[DFT-r2SCAN] (100)-oriented tetragonal SnRu2Mg2 surface (space group P4/mbm, tetragonal), 6.6 Å thin film: average DOS within approximately ±0.2 eV of the Fermi level = 0.824 states/eV per atom